| Compound | Case | Method | Remark | Result |
|---|---|---|---|---|
| initial complex formed between RhCl(CO)2 and Cl2 in the gas phase before the oxidative-addition step that yields RhCl3(CO)2 | multiplicity: singlet | ωB97X-D3(BJ) | - | entropy at 298 K and 1 bar relative to the separated reactants -145.3 J/(mol K); total Hirshfeld charge on the first reactant's atoms -0.16 e |
| aqueous cleavage of the Ge-Ge bond of GeH3-GeH3 (a cluster model of germanium) by HF2⁻ with NH4⁺ | 3 additional explicit water molecules, 1 M preassociated etchant, direct pathway without adduct formation | ωB97M-V/SMD//B3LYP-D4 | this method missed its lab check; ωB97M-V's barriers for Ge and SiGe are far above those from measured etch rates | gas-phase electronic part of the Gibbs energy barrier at 25 °C 181.3 kJ/mol; continuum solvation part of the Gibbs energy barrier at 25 °C -70.9 kJ/mol; zero-point part of the Gibbs energy barrier at 25 °C -7.8 kJ/mol; thermal enthalpy part of the Gibbs energy barrier at 25 °C 4.7 kJ/mol; entropic (-TΔS) part of the Gibbs energy barrier at 25 °C 38.7 kJ/mol |